Calculated properties

Task: estimate the PBEsol ΔSCF on r2SCAN+rVV10 geometries result for a surface Zn atom (bonded to 3 O, and to O of the adsorbate; 1.0 Å below the adsorbate-free surface's top heavy atom) beside reacted CO2 (turned into CHO3 (with OH from the slab, on In and Zn)) on amorphous InGaZnO4 with 6.9 OH per nm² (coverage 0.86 per nm²) (remark: its lab check passed, but had no case like this; one small patch, and a learned potential made the glass; the surface is metastable, as it has a lower form; its calibration, in a metal, may not carry over; other products may be lower).
Answer: E_B(Zn 2p3/2) (adsorbate-free surface E_vac = 0, calibrated to one experimental line) 1026.61 eV

Q: What does HSE give for magnesium substituting for silicon in alpha-quartz SiO₂ (P3₂21) (charge -1, spin 1/2, about C1 symmetry, nucleus: Si with 4 O at 1.60 to 1.62 Å, 3.5 Å from the atom with the most spin) (remark: HSE06, which gave the structure, may spread the hole too far)?
A: The integrated spin magnetization in the atom's Voronoi volume is 0.000 electrons.